First-principles data

1. Rb2SeO4 in Pnma: r²SCAN shear modulus G 13 GPa, Young's modulus of elasticity 34 GPa